{"compound": "V4W4Ta", "space_group": "I4/mmm", "method": "DFT-PBEsol", "elastic constant C33 [GPa]": 379.1, "elastic constant C44 [GPa]": 54.56, "Poisson's ratio (Hill average)": 0.379, "longitudinal speed of sound in a polycrystal [km/s]": 4.907, "transverse speed of sound in a polycrystal [km/s]": 2.167, "elastic Debye temperature [K]": 297.8}
{"compound": "WV4C4N", "space_group": "R-3m", "method": "DFT-PBEsol", "elastic constant C33 [GPa]": 574.2, "elastic constant C44 [GPa]": 217.8, "Poisson's ratio (Hill average)": 0.244, "longitudinal speed of sound in a polycrystal [km/s]": 8.616, "transverse speed of sound in a polycrystal [km/s]": 5.015, "elastic Debye temperature [K]": 796.0}
{"compound": "CaZrTeO6", "space_group": "P312", "method": "DFT-PBEsol", "elastic constant C33 [GPa]": 100.9, "elastic constant C44 [GPa]": 40.16, "Poisson's ratio (Hill average)": 0.297, "longitudinal speed of sound in a polycrystal [km/s]": 5.819, "transverse speed of sound in a polycrystal [km/s]": 3.129, "elastic Debye temperature [K]": 435.0}
{"compound": "epsilon-titanium(II) oxide", "method": "GFN1-xTB (tight binding)", "elastic constant C33 [GPa]": 315.6, "elastic constant C44 [GPa]": 48.19, "Poisson's ratio (Hill average)": 0.328, "longitudinal speed of sound in a polycrystal [km/s]": 6.934, "transverse speed of sound in a polycrystal [km/s]": 3.506, "elastic Debye temperature [K]": 541.4, "experimental value": "TiO (phase not stated): Debye temperature = 436 K (calorimetric, from heat capacity near 40 K, apparently counted per formula unit rather than per atom)"}